TiZrNTe2, Sb substituting for Zr in a sheet, 1 in 7 by PET-OMAD-S (machine-learned potential) => ΔE_sub 4.65 eV
WS2, substitutional Br impurity at the S site (BrS) in a sheet, substitution level 1/24 by r²SCAN (remark: doubtful) => ΔE_sub 2.12 eV
SnGeSiN4 [P2_1/m], substitutional Ce impurity at the Sn site (CeSn), substitution level 1/4 by PBE => ΔE_sub -2.65 eV
delafossite CuAlO2 [R-3m], substitutional Mn impurity at the Cu site (MnCu), substitution level 1/7 by PBEsol => ΔE_sub 0.37 eV